Calculated properties

r2SCAN gives a substitutional zirconium impurity at the tungsten site in VWCr2 in P4/mmm, No. 123 (1 in every 8 substituted) (remark: doubtful: the average over energy may be far from the value at the Fermi level itself, and can even change the other way) an electronic DOS in a window of about ±0.4 eV centered on the Fermi energy of 0.695 states/eV per atom. rev-vdW-DF2 predicts that ordered NaSn0.5Ge0.5F2Br in Pm, No. 6 (remark: doubtful) has a m_h* (harmonic average over directions) of 1.635 m0. PBEsol gives the (100) face of Ag5Cu3 in I4mm, No. 107 (slab thickness = 3.9 Å) a surface energy of 1.27 J/m². PBEsol gives the (10-11) face of AgCu8 in R-3, No. 148 (slab thickness = 15.1 Å) an electronic DOS in a window of about ±0.2 eV centered on the Fermi energy of 0.300 states/eV per atom. PBEsol+D3(BJ) gives Ba3InSb2O9 in P-3m1 an electronic DOS in a window of about ±0.4 eV centered on the Fermi energy of 0.056 states/eV per atom. r²SCAN+D3(BJ) predicts that the (100) surface of GaAlBAs3 in Imm2 (3.8 Å film) has an IP of 5.12 eV. vdW-DF-C09 predicts that the (110) surface of Heusler ZrNi2In in Fm-3m (4.4 Å film) (remark: doubtful: it includes the strain energy of another functional's geometry) has a surface energy of 2.01 J/m². PET-OMAD-S+D3(BJ) (machine-learned potential) predicts that Be4CdTe5 in I-4m2, No. 119 (remark: without LO-TO splitting) has a maximum zone-center phonon frequency (no LO-TO splitting) of 537 cm-1. PBEsol predicts that ordered Mg0.2Cd0.6Hg0.2Se0.2Te0.8 in P1, No. 1 has a m_h* (harmonic average over directions) of 0.164 m0, a G_H of 13.84 GPa, a Hill Young's modulus E_H of 37.42 GPa, a frequency of the highest optical mode at Γ in the computed cell of 270.7 cm-1, a mixing enthalpy with respect to I-4 Cd4HgSeTe4 and I-4 Mg4HgSeTe4 of 1.242 meV per atom and a Hill-averaged Poisson ratio of 0.352. PET-OMat-S (machine-learned potential) predicts that a substitutional titanium impurity at the manganese site in MnGaGe in P4/nmm, No. 129 (1 in every 8 substituted) has an energy of substitution of -0.50 eV. PET-MAD-S 1.6 (machine-learned potential) predicts that ordered HfTa2.5Nb0.5C4 in R3m, No. 160 has a G_H of 151.2 GPa, a Hill Young's modulus E_H of 377.4 GPa, an elastic stiffness c11 of 447.3 GPa, an elastic stiffness c12 of 133.8 GPa, an elastic stiffness c13 of 176.9 GPa and an elastic stiffness c33 of 378.5 GPa. SOGGA predicts that Cd substituting for Sn in NiCuSn4 in P4/mmm (1 in 16) has an electronic DOS in a window of about ±0.4 eV centered on the Fermi energy of 0.407 states/eV per atom. PET-OMat-S (machine-learned potential) predicts that AgFeI4 in I-4, No. 82 (remark: not the ground state) has a compression modulus of 4 GPa. r²SCAN+D3(BJ) gives a substitutional antimony impurity at the tellurium site (site 7 of 8) in NbWMo2Te8 in Pm, No. 6 (1 in every 32 substituted) an energy of substitution of 0.73 eV. HSE06 predicts that Ba2RhAgN in P4/mmm, No. 123 has a mean atomic volume of 25.4 Å3/atom. HSE06 gives S substituting for Br in InSnVBr6 in P312 (1 in 18) (remark: doubtful) a calculated maximum gap around the Fermi energy of 1.081 eV. r²SCAN+D3(BJ) gives the (001) face of NbWMo2C2 in P21, No. 4 (slab thickness = 6.1 Å) a work function φ of 3.92 eV. r²SCAN-L gives a neutral cobalt-on-palladium antisite in TiCoPdGa in I-4m2, No. 119 (vs. pure elements, 32 atoms/cell) (remark: doubtful: it includes the strain energy of another functional's geometry) a formation energy of 0.09 eV. r²SCAN+D3(BJ) predicts that Mo3ReSe8 in Imm2, No. 44 has an electronic DOS in a window of about ±0.4 eV centered on the Fermi energy of 0.229 states/eV per atom. HSE06 gives the neutral oxygen self-interstitial in Rb4IrO4 in C2/m, No. 12 (simulation box of 36 atoms) (remark: doubtful) a calculated maximum gap around the Fermi energy of 1.566 eV. HSE06+D3 predicts that Nb3VO10 in Pm has a calculated VBM–CBM gap of 3.21 eV. PBEsol gives Ba4Sr2N3H3 in C2/m, No. 12 a mean atomic volume of 20.8 Å3/atom. r2SCAN gives P substituting for Cu in Cu2O in Pn-3m (1 in 32) an energy of substitution of 1.68 eV. r2SCAN gives a neutral Sn-on-Pb antisite in Rb4Zn2PbSn in Amm2 (32-atom cell, from the pure elements) a formation energy of -0.12 eV.